Calculated properties

At the PBEsol level, MnFeCo5 (space group P2/m) (remark: doubtful) shows a ρ of 9.337 g/cm³, an average nearest-neighbor distance ⟨dNN⟩ of 2.418 angstrom, a unit-cell parameter a of 4.232 angstrom, a b of 2.440 angstrom, a c-axis length of 14.03 angstrom and a conventional unit-cell parameter β of 95.71 deg.
At the r2SCAN level, the (100) surface plane of BiSO3F (space group P21/m) (9.1 Å film) shows an E_vac − E_CBM of 2.65 eV.